Calculated properties

DFT-HSE06 gives antisite As on the Ga sublattice in zinc-blende GaAs a (+2/+1) CTL above the VBM of 0.49 eV, a (+2/+1) CTL below the CBM of 0.86 eV, a (+1/0) CTL above the VBM of 0.85 eV and a (+1/0) CTL below the CBM of 0.49 eV.
r2SCAN with HSE06 band edges gives a Se atom occupying a Br lattice site in tetragonal Bi2NdO4Br [P4/mmm, tetragonal] (remark: further charges may be stable; 4f levels left out) a (0/-1) CTL above the VBM of 1.11 eV and a (0/-1) CTL below the CBM of 1.03 eV.
DFT-HSE06 predicts that O on N's site next to a vacancy of N in wurtzite AlN [P63mc] has a (-1/-2) CTL above the VBM of 5.17 eV and a (-1/-2) CTL below the CBM of 0.42 eV.
DFT-r2SCAN predicts that the complex formed by a F atom occupying an O lattice site and a Ti atom occupying a Zr lattice site in monoclinic ZrO2 [P2_1/c, monoclinic] has a (+1/0) CTL above the VBM of 3.03 eV and a (0/-1) CTL above the VBM of 3.99 eV.
r2SCAN+rVV10 with HSE06 band edges gives a H monovacancy in monoclinic C11H13ClN2O2 [P2_1, monoclinic] (on the 2a site, fractional coordinates 0.18, 0.02, 0.57) (remark: further charges may be stable) a (0/-1) CTL above the VBM of 1.68 eV and a (0/-1) CTL below the CBM of 2.49 eV.
DD-RSH-CAM predicts that antisite Al on the Zn sublattice in hexagonal AlZnLa3S7 [P6_3, hexagonal] has a (+1/0) CTL above the VBM of 2.69 eV, a (+1/0) CTL below the CBM of 1.00 eV, a (0/-1) CTL above the VBM of 2.87 eV and a (0/-1) CTL below the CBM of 0.81 eV.
r2SCAN with HSE06 band edges predicts that a S atom occupying a N lattice site in monoclinic BaSi7N10 [Pc, monoclinic] (on the 2a site, fractional coordinates 0.22, 0.16, 0.34) (remark: further charges may be stable) has a (+1/0) CTL above the VBM of 4.04 eV, a (+1/0) CTL below the CBM of 1.23 eV, a (0/-1) CTL above the VBM of 4.26 eV and a (0/-1) CTL below the CBM of 1.01 eV.
DD-RSH-CAM predicts that O vacancy in aragonite CaCO3 [Pnma] (site 8d at 0.09 0.03 0.82) has a (-1/-2) CTL above the VBM of 7.50 eV and a (-1/-2) CTL below the CBM of 1.55 eV.
r2SCAN with HSE06 band edges gives a Zr atom occupying a Dy lattice site in monoclinic MoDyO4Cl [C2/m, monoclinic] (remark: further charges may be stable; 4f levels left out) a (+1/0) CTL above the VBM of 2.38 eV and a (+1/0) CTL below the CBM of 1.42 eV.
DD-RSH-CAM predicts that W on Y's site in YAG (Y3Al5O12) [Ia-3d] has a (0/-1) CTL above the VBM of 7.04 eV and a (0/-1) CTL below the CBM of 1.10 eV.
r2SCAN+rVV10 with HSE06 band edges predicts that F on Te's site in InSiTe3 [C2/m] (site 8j at 0.24 0.17 0.74) has a (+1/0) CTL above the VBM of 1.07 eV and a (+1/0) CTL below the CBM of 0.03 eV.
DFT-r2SCAN gives a vacancy of C next to interstitial H in C [Fd-3m] a (+1/0) CTL above the VBM of 0.20 eV, a (0/-1) CTL above the VBM of 1.90 eV and a (-1/-2) CTL above the VBM of 3.88 eV.